With transition-state theory on optB88-vdW//r2SCAN+rVV10 (no better than guessing on published processes), we obtain for the initial uptake of tricarbonyl(trimethylenemethane)ruthenium after the inhibitor butanal (100 Pa; a full layer wherever it stays) on pair of bare W(110) and, as its reference, amorphous SiO2 with 4.1 OH/nm² (precursor pressure of 10 Pa) (remark: r2SCAN+rVV10 missed its lab check on sticking probabilities; first steps on ideal surfaces, not a film's selectivity; one patch of a glass that a learned potential made; the limits are for a further step that takes 1 s or no time; the reference surface relaxed to a lower form; the slab has a lower form; this approach missed its lab check on selectivity; uptake on W(110) is rough) a lower estimate of log10 of the relative uptake rate, W(110) vs. SiO2, at T = 250 °C of -13.2, a lower estimate of log10 of the relative uptake rate, W(110) vs. SiO2, at T = 350 °C of -13.5, an orders of magnitude by which uptake on W(110) is faster than on SiO2 at 250 °C, upper limit of -7.8 and an orders of magnitude by which uptake on W(110) is faster than on SiO2 at 350 °C, upper limit of -4.8.